Compound	Symmetry	Case	Theory	Remark	Result
Au3 Cu2 La2	C2/m, no. 12	external pressure of 2 GPa	PET-OMAD-S (machine-learned potential)	-	mean atomic volume 20 Å³/atom
scheelite YNbO₄	-	external pressure of 4 GPa	r2SCAN	-	change in cell volume -2.676 %
Hf1 S3 Se3 Zr2	Cm, no. 8	(001) biaxial strain, ε_∥ = +1.6%, ε_⊥ = 0	HSE03	-	computed bandgap 1.3 eV
Ge4 Mn6 Si1 Sn1	P6/mmm, no. 191	-	MACE-MPA-0 (machine-learned potential)	-	C44 51.61 GPa; Poisson's ratio (Hill) 0.237; longitudinal wave speed c_L in a polycrystal 5.072 km s⁻¹; transverse elastic wave velocity in the polycrystal 2.976 km s⁻¹; Debye temperature (elastic) 395.4 K
Ag2 Mg1 Se4 Ti1	I-4, no. 82	-	HSE06	-	computed bandgap 2.1 eV
C3 Hf5 Si1 Ta1	P3m1, no. 156	-	revTPSS	-	R(589 nm) 54.77 %; refractive index n (λ = 589 nm) 3.224; extinction coefficient k at 589 nm 3.266; refractive index n (λ = 193 nm) 1.579; extinction coefficient k at 193 nm 1.982
Cl3 Cs1	R-3m, no. 166	-	r2SCAN	-	mean atomic volume 49 Å³/atom
Sc2 Se1 Te2	R-3m, no. 166	-	RPA@r2SCAN	-	formation energy per atom -1.5 eV/atom
Ag1 Cd2 Cu3 Si2 Te8	C2, no. 5	-	PET-OMAD-S (machine-learned potential)	-	mean atomic volume 28 Å³/atom
InAl3STe5	Cm	at 4.5 GPa	rMS-RPBEl	doubtful	electron band mass 0.24 mₑ
K2ZrTiO6	Cm	-0.8% uniaxial strain along [100]	r2SCAN+rVV10	-	total energy per atom referenced to zero strain 0.281 meV per atom; uniaxial stress (tension positive) -0.855 GPa
Ag1 Cu3 Mo2 Ni2	P4mm, no. 99	-	SG4	-	mean atomic volume 13 Å³/atom
Cr1 Ru8	I4/mmm, no. 139	-	PBEsol	-	formation energy per atom 0.1 eV/atom
Zr3NbSe8	P-6m2	-	r2SCAN	-	DOS near E_F (about ±0.4 eV) 0.521 states/eV per atom
ordered Ga₀.₅Sc₀.₅N	P-3m1, no. 164	-	LDA	-	mean atomic volume 12 Å³/atom
Al4 As5 In2 P1	P3m1, no. 156	-	SevenNet-l3i5 (machine-learned potential)	-	C44 24.60 GPa; Poisson's ratio (Hill) 0.290; empirical Vickers hardness estimate 4.345 GPa; longitudinal wave speed c_L in a polycrystal 4.858 km s⁻¹; transverse elastic wave velocity in the polycrystal 2.643 km s⁻¹; Debye temperature (elastic) 300.3 K